DFT results

bare (100) face of TiN, surface N atom (bonded to 5 Ti, and to Hf of the adsorbate; 0.2 Å above the adsorbate-free surface's top heavy atom) beside intact adsorbed HfBr4, coverage 0.86 per nm²
functional: RPBE ΔSCF on r2SCAN+rVV10 geometries
remark: its lab check passed, but had no case like this
Fermi-referenced N 1s XPS binding energy calibrated to a single measured peak: 397.67 eV
N 1s chemical shift referenced to the substrate's own N 1s line: 0.45 eV

aniline adsorbed on α-cristobalite SiO2(101) with 4.9 Si-CH3 per nm², coverage 0.61 per nm², intact
functional: rev-vdW-DF2//r2SCAN+rVV10
remark: not checked against measurements
E_ads (negative for stable adsorption): -0.47 eV

bare Si(100)-p(2×2) buckled-dimer surface, etch step (*Si)2(*SiF)SiF → the surface without it + SiF2(g) (SiF2 leaving, with its neighbour's F; once the site has reacted with 1 F2), 1.18 nm² cell
functional: RPBE//r2SCAN+rVV10
remark: not checked against measurements; for the first to leave a perfect terrace; it's only for a move to another site; its electronic state is in doubt; other bonds change too
energy change of the surface reaction up to the adsorbed products, without desorption: 2.84 eV

GaMe3/Rh(111) (bare surface), coverage 1.01 per nm², reacted: split into GaCH3 (on Rh) and 2 × CH3 (on Rh), 2 Ga-C bonds opened
functional: r2SCAN+rVV10
net Bader charge on the adsorbate's original atoms: 0.05 e
work function change upon adsorption: -0.93 eV

polar orthorhombic Hf₀.₅Zr₀.₅O₂ (space group 29) with cation-site Ga at 12.5% and compensating O vacancies on 3.12% of the O sublattice, stress-free, one quasi-random Hf14Zr14Ga4O62 cell, single domain, axis 1 the long one and 3 along the polarization as counted from fluorite
functional: r²SCAN
remark: not checked against measurements; the polar phase is strongly distorted
e33: -1.33 C/m²
e31: -1.67 C/m²
e32: -1.55 C/m²
e15: -0.18 C/m²
e24: 0.56 C/m²

Al–amidinate cleavage in adsorbed [MeC(NMe)2]AlI yielding surface-bound AlI and MeC(NMe)2 fragments on Al/Sc-terminated Al₃Sc(111), Me-amd: N,N'-dimethylacetamidinate
functional: harmonic transition-state theory on rev-vdW-DF2
remark: this method missed its lab check on barriers; DFT didn't follow the whole path
log10 k_fwd (s⁻¹) at 200 °C: 5.5
log10 k_fwd (s⁻¹) at 300 °C: 6.4
log10 k_fwd (s⁻¹) at 400 °C: 7.1
log10 of the reverse rate constant in s⁻¹ at 300 °C, per site at unit coverages: 10.2

C (space group Fd3̄m, No. 227), substitutional indium atom, in its lowest form at each charge
functional: r²SCAN
relaxation volume in charge state 0: 16.4 Å3
dE_f/dε for biaxial strain in the (001) plane, tension positive, q = 0: -826 meV/%
lowest slope of formation energy vs. tensile strain among defect orientations, uniaxial stress along [110], charge 0: -445 meV/%
strain derivative of the defect formation energy for uniaxial stress along [110] (tensile strain positive), charge state 0, maximum over defect orientations: -370 meV/%

silicon dangling bond with three carbon back bonds near the interface between SiO₂ and the polar surfaces of 4H-SiC, 0.8 Å into the 4H-SiC from interface 1, the Si face, (0001), of 4H-SiC against SiO2, total charge 0, reaction: Si• + H2O → Si-OH + H
functional: HSE
remark: one path at one site in one model; the released atom ends up bonded, not free; not checked against measurements
initial-state energy on the reaction path, measured from the bare neutral dangling bond and isolated H₂O: -0.24 eV
ETS relative to neutral DB + H₂O(g): 1.00 eV
EFS relative to neutral DB + H₂O(g): -1.65 eV

OSG (SiCOH) with one methyl group per three Si atoms (modeled as Si₃₀C₁₀O₅₅H₃₀), reaction Si-O + H2 → Si-H + H-O of one molecule with one Si-O bond, at one 1.61 Å bond picked as typical, with the attacked Si bonded to 4 O, and the leaving O to 2 Si at an angle of 142° to the bond, at the transition state
functional: r2SCAN+rVV10
remark: the glass is a bond-switching model
Bader charge on the attacked Si atom: 3.21 e
Bader effective charge of the departing O atom: -1.54 e
QTAIM charge of the molecule's attacking H atom: -0.62 e
Bader charge on the transferred H atom: 0.56 e

In-Ga-Zn oxide (amorphous, 5:1:6 metal atomic ratio), O atom (bonded to 4 In; 1.71 Å from the defect) at an O vacancy holding one H (charge -1; as H on metal; the missing O was bonded to 4 In; nearest metals In at 1.7 Å, In at 2.2 Å, In at 2.3 Å, In at 2.6 Å and In at 3.7 Å)
functional: r²SCAN
remark: not checked against measurements; a learned potential made the glass; it may ionize in a larger cell; metals trap two of the electrons, and in HSE06 such forms are almost never as stable as charge +1; without the cell's charged background, about 0.2 eV higher per unit of positive charge; with the core hole its sign may differ
O 1s binding energy shift in the initial-state approximation, relative to the O mean in the pristine film: 0.20 eV
defect-induced initial-state shift in the O 1s binding energy of the same atom: 0.12 eV

F-43m GaAs containing 6.9×10²⁰ cm⁻³ of Sn_Ga defects (3.12% of Ga sites), periodic array of neutral dopants, at the undoped r2SCAN lattice, no spin-orbit coupling
functional: HSE06 on r2SCAN geometries
remark: not checked against measurements
number of delocalised electrons contributed per dopant: 1
calculated undoped band-gap energy Eg0: 1.304 eV

Pb₂Y (space group Cmcm, No. 63), r2SCAN structure, axes c < a < b
functional: PBEsol + Boltzmann transport with a constant relaxation time
remark: the same calculation in r2SCAN missed its lab check on Hall coefficients for a constant mean free path; a component's sign depends on the scattering that is assumed
ordinary low-field Hall coefficient RH for B ∥ a at 295 K (negative for electrons): -0.853 ×10⁻¹⁰ m³/C
ordinary low-field Hall coefficient RH for B ∥ b at 295 K (negative for electrons): -1.93 ×10⁻¹⁰ m³/C
normal Hall coefficient at 295 K in a weak magnetic field parallel to c (negative for n-type conduction): -2.71 ×10⁻¹⁰ m³/C
direction-averaged ordinary low-field Hall coefficient RH at 295 K (negative for electrons): -1.83 ×10⁻¹⁰ m³/C

2H-MoSe2 (P63/mmc) with As on 1.56% of the Se sites (5.0×10²⁰ cm⁻³), bulk layered crystal, periodic array of neutral dopants, at the undoped r2SCAN+rVV10 lattice, no spin-orbit coupling
functional: LAK on r2SCAN+rVV10 geometries
remark: the same calculation in HSE06 missed its lab check
calculated change in Eg with doping (host-like valence edge to host-like conduction edge): -0.041 eV

organosilicate glass (SiCOH) with CH3/Si = 2/3 (Si₂₇C₁₈O₄₅H₅₄ model), reaction Si-O + H2 → Si-H + H-O of one molecule with one Si-O bond, at one 1.63 Å bond picked for a low transition state, with the attacked Si bonded to 3 O and 1 C, and the leaving O to 2 Si at an angle of 134° to the bond
functional: r2SCAN+rVV10
remark: this method missed its lab check on reaction energies; the glass is a bond-switching model
Gibbs energy of reaction ΔrG (25 °C, all partial pressures 1 bar): 1.75 eV
Gibbs energy of reaction ΔrG (400 °C, all partial pressures 1 bar): 2.21 eV
Gibbs energy of reaction ΔrG (900 °C, all partial pressures 1 bar): 2.83 eV

OSG network (SiCOH) of composition Si₂₂C₂₂O₃₃H₆₆ with as many CH3 groups as silicon atoms, one triplet O2 molecule, at one cell's bottleneck, centred 1.68 Å from the nearest atom of the undisturbed glass, closest contact O to H 2.18 Å
functional: rev-vdW-DF2 on r2SCAN+rVV10 geometries
remark: not checked against measurements; the glass is a bond-switching model; the search can miss sites where the gas takes an electron or reacts; what the saddle joins is unconfirmed; the barrier is only a lower bound for its path; a lower path may be missing; the top is approximate, as no saddle converged
overall permeation barrier along the optimal minimum-energy path (MEP) through the glass, referenced to the isolated gas species: 0.46 eV
activation energy for diffusion, from the most stable site to the top of the easiest path through the glass: 0.64 eV

gas-phase reaction Hf(OH)(OMe)3 → Hf(OH)(OMe)2 + OMe
functional: r2SCAN-D4//PBE0-D3(BJ)
remark: not checked against measurements
bond-breaking enthalpy at 298 K: 460.0 kJ mol⁻¹

bare Co(0001) surface, (cyclopentadienyl)tris(dimethylamido)hafnium adsorbed, 0.84 nm² cell
functional: r2SCAN+rVV10
remark: crowded by its periodic images
nearest-neighbor distance from the molecule's Hf to surface Co: 2.93 Å
nearest-neighbor distance from the molecule's N to surface Co: 2.15 Å
maximum relative elongation of the molecule's Hf–N bonds on adsorption: 5 %
adsorbate net charge from Bader analysis: -0.17 e

GeAsSe (space group Pnna, No. 52), ruthenium at an interstitial site, with the pure elements as reservoirs
functional: rev-vdW-DF2 with HSE06 band edges
remark: a lower state may be missing; not checked against measurements
formation energy ΔEf with the Fermi level at the center of the bandgap: 1.74 eV
ground-state defect charge for EF − EV = Eg/2: 0.00 e

rhombohedral AlLaO₃, complex formed by a vacancy on the lanthanum sublattice and hydrogen at an interstitial site, in its lowest form at each charge
functional: HSE
remark: rough, as the host's stress is far from linear; not checked against measurements
ΔE^f (q = -2, EF = Ev, hydrostatic, ΔV/V0 = -1.5%): 9 meV
ΔE^f (q = -2, EF = Ev, hydrostatic, ΔV/V0 = +1.5%): -14 meV
change in defect formation energy at +2% biaxial strain in the (001) plane for charge state -2, with the Fermi level at the VBM: -137 meV
E_form(ε = -1%) − E_form(ε = 0), uniaxial σ ∥ [100], q = -2, EF = EV, lowest-energy orientation: -166 meV

reaction RhH(PF₃)(g) + e⁻ → Rh(PF₃)⁺(g) + H(g) + 2e⁻
functional: B2GP-PLYP-D3(BJ)//ωB97X-D3(BJ)
remark: not checked against measurements
0 K thermochemical threshold energy: 10.66 eV

SiBr₄ on bare CoSi₂(111) terminated by a Si-Co-Si trilayer, coverage 0.91 per nm², intact
functional: r2SCAN+rVV10
remark: at best metastable, as a reacted form is lower in r2SCAN+rVV10
d_min(Br_ads···Si_surf), nonbonded: 3.94 Å
largest Δd(Br-Si) on adsorption: 0.003 Å

SiCl₂SiCl₃ adsorbed on the (111) face of NiSi terminated by both nickel and silicon and already bearing 2.6 silicon adatoms per square nanometer, 1.16 nm² cell
functional: r2SCAN+rVV10//rev-vdW-DF2
remark: the same calculation in rev-vdW-DF2 missed its lab check on clean surfaces
formation energy referenced to gas-phase HCl, SiH₄ and H₂: -5.16 eV
ΔΔE_ads vs. clean surface (positive = weaker binding): 0.37 eV

Si substituting for Ni at the metastable form of the coincidence interface of Si-terminated NiSi2(111) with N-terminated TiN(111), one antisite atom per 0.88 nm², matched at 7:12 surface cells, rotated by 10.9°, TiN strained by -2.8% and -2.8%
functional: r²SCAN
remark: this method missed its lab check; an idealized interface, with no sites tried inside the TiN; the clean interface may be only metastable; the conductor would break within itself first; the fracture surfaces are metastable
Rice–Wang ΔW per antisite atom segregated to the TiN fracture surface (negative if embrittling): -1.08 eV
ΔW_sep/A, antisite atom on the TiN fracture surface: -0.20 J m⁻²

gas-phase reaction GaMe2(OSiMe3) → GaMe2 + OSiMe3
functional: CCSD(T)//PBE0-D3(BJ)
remark: not checked against measurements
bond-breaking enthalpy at 298 K: 486.1 kJ mol⁻¹